Within optB88-vdW//rev-vdW-DF2, the reaction cyclo[C(CC)CHCHC(CO)CHCH]* → cyclo[C(CC)CHCHCCHCH]* + CO* on Ru(10-11) (remark: the same calculation in rev-vdW-DF2 missed its lab check) is found to have a forward barrier Ea,fwd, referenced to the adsorbed reactant of 0.88 eV.